Simulation summary

- ZrNbTe4 (C2/m, monoclinic), neutral Zr vacancy, supercell of 36 atoms: r2SCAN density of states within about 0.4 eV of the Fermi level 0.453 states/eV per atom
- Ba2Y4Se5S (C2/m, monoclinic): PBEsol density of states within about 0.4 eV of the Fermi level 0.375 states/eV per atom, energy of mixing from BaY2S3 and BaY2Se3 in the P-3m1 structure -4.608 meV/atom